N2H4 adsorbed on Ru(0001), with a quarter layer of O in hcp hollows (2×2), coverage 0.99 per nm², intact by RPBE -> shortest bond from adsorbate N to surface Ru 2.26 angstrom